Simulation summary

crystal, space group, theory, result
RuAgTe4, "P2/m, no. 10", r2SCAN, density 7.32 g/cm³; energy above competing phases 105 meV/atom; cohesive energy 3.16 eV/atom; states at Fermi level 0.40 per eV per atom
(001)-oriented ScPS4 surface, "P-1, no. 2", r2SCAN+rVV10, surface energy 0.1 J/m²